Within r2SCAN, a (010) thin film of CaInBr3 (roughly 14 Å in thickness, outermost In sites occupied by Li) is found to have an ionization potential of 6.30 eV.